Computed values

aqueous speciation reaction [TaO(OH)3(H2O)2] + NH2OH = [Ta(NH2O)(OH)4(H2O)] + H2O, ligand, in any protonation state: hydroxylamine
functional: ωB97M-V/SMD//B3LYP-D4 with no outer waters
remark: not checked against measurements, and ωB97M-V/SMD's mean absolute error on binding constants is 8.1 log units
logarithmic equilibrium constant log K at 25 °C: 6.2
standard-state reaction Gibbs free energy (25 °C): -35.6 kJ mol⁻¹

NbO(OH)3(H2O)2 + C5H8O2 = NbO(C5H7O2)(OH)2(H2O) + 2 H2O (aqueous), ligand, in any protonation state: acetylacetonate
functional: PBE0-D3(BJ)/SMD//B3LYP-D4 with no outer waters
remark: not checked against measurements, and ωB97M-V/SMD's mean absolute error on binding constants is 8.1 log units
logarithmic equilibrium constant log K at 25 °C: 8.4

aqueous speciation reaction [GeF2(OH)2(H2O)2] + HF = [GeF3(OH)(H2O)2] + H2O
functional: PBE0-D3(BJ)/SMD//B3LYP-D4 with 12 explicit outer waters
remark: not checked against measurements, and ωB97M-V/SMD's mean absolute error on binding constants is 1.8 log units
logarithmic equilibrium constant log K at 25 °C: 5.8

NbO(OH)3(H2O)2 + C3H4O4 = NbO(C3H2O4)(OH)(H2O)2 + 2 H2O (aqueous), ligand, in any protonation state: malonate
functional: ωB97M-V/SMD//B3LYP-D4 with 12 explicit outer waters
remark: not checked against measurements, and ωB97M-V/SMD's mean absolute error on binding constants is 1.8 log units
logarithmic equilibrium constant log K at 25 °C: 5.1
standard-state reaction Gibbs free energy (25 °C): -29.1 kJ mol⁻¹

the aqueous equilibrium [VOF3(HF)(H2O)] + HF ⇌ [VF5(H2O)] + H2O
functional: LC-ωPBE-D3(BJ)/SMD//B3LYP-D4 with no outer waters
remark: not checked against measurements, and ωB97M-V/SMD's mean absolute error on binding constants is 8.1 log units
logarithmic equilibrium constant log K at 25 °C: -14.4

the aqueous equilibrium [TaCl(OH)4(H2O)] + Cl⁻ + H⁺ ⇌ [TaCl2(OH)3(H2O)] + H2O
functional: PBE0-D3(BJ)/SMD//B3LYP-D4 with 12 explicit outer waters
remark: not checked against measurements, and ωB97M-V/SMD's mean absolute error on binding constants is 1.8 log units
logarithmic equilibrium constant log K at 25 °C: -4.5

TaO(OH)3(H2O)2 + C10H16N2O8 = Ta(C10H12N2O8)(OH)(H2O) + 4 H2O (aqueous), ligand, in any protonation state: ethylenediaminetetraacetate
functional: r²SCAN-D4/SMD//B3LYP-D4 with no outer waters
remark: not checked against measurements, and ωB97M-V/SMD's mean absolute error on binding constants is 8.1 log units
logarithmic equilibrium constant log K at 25 °C: 17.6

reaction of [SiO2(OH)2]²⁻ with C2H5NO2 in water to give [SiO(C2H3NO2)(OH)2]²⁻ and H2O, ligand, in any protonation state: acetohydroxamate
functional: ωB97M-V/SMD//B3LYP-D4 with 12 explicit outer waters
remark: not checked against measurements, and ωB97M-V/SMD's mean absolute error on binding constants is 1.8 log units
logarithmic equilibrium constant log K at 25 °C: -0.3
standard-state reaction Gibbs free energy (25 °C): 1.7 kJ mol⁻¹